At the PBEsol level, ordered Sc0.5In0.5N [P4/nmm] shows a bulk modulus of 194 GPa.
At the MACE-MPA-0 (machine-learned potential) level, Rb4HICl2 [Cmmm] shows a bulk modulus of 15 GPa.
At the PBEsol level, TaMg4PN6 [Cm] shows a bulk modulus of 139 GPa.
According to SevenNet-0 (machine-learned potential), HgBa2Te2F2 [P-4m2] has a bulk modulus of 32 GPa.
At the r2SCAN level, low-cristobalite GaPO4 shows a bulk modulus of 17 GPa.
At the PET-OMAD-S (machine-learned potential) level, In2Si2O7 [C2/m] shows a bulk modulus of 158 GPa.
At the HISS+SOC level, Sn2LiNaCl6 [R3] shows a bulk modulus of 9 GPa.
According to PBEsol, AgPdRhTa [Pmmm] has a bulk modulus of 222 GPa.
At the MACE-MPA-0 (machine-learned potential) level, Ru5Cu [P-6m2] shows a bulk modulus of 278 GPa.
According to PBEsol, AgTeF6 [Fm-3m] has a bulk modulus of 46 GPa.
At the HSE06 level, HgHf5 [P4/mmm] shows a bulk modulus of 112 GPa.
At the PBEsol level, Ti4TaAg3Al2 [P4mm] shows a bulk modulus of 134 GPa.